B segregated to the Σ3 (112)[11̄0] coherent twin STGB in body-centred cubic W, interstitial solute, areal density 8.13 nm⁻² by LAK + Landauer transport (remark: the same calculation in r2SCAN missed its lab check on pure metals' clean boundaries; may not be converged) -> excess specific resistance relative to the clean boundary 0.26 fΩ m², resistance–area product (RA) 1.37 fΩ m², mean electron reflectance 50.1 %, Landauer conductance per unit cross-sectional area 0.3656 ×10¹⁵ S/m²